Computed values

[r²SCAN] W solute at the fcc Rh Σ3 (112)[1-10] STGB, occupying Rh lattice sites, 1.41 solutes per nm² (remark: the solute's site lies off the boundary plane): minimum W-Rh distance = 2.63 angstrom, Q_Bader of solute W = 1.17 e, increase in normal expansion over the pure, solute-free grain boundary = 0.01 angstrom